In₃SeS₃ (space group I4̄3m) by r2SCAN → shear modulus 28.1 GPa, tensile modulus 71.7 GPa, Poisson's ratio 0.28, density ρ 5.30 g cm⁻³, B 53.5 GPa, universal anisotropy index A^U 0.00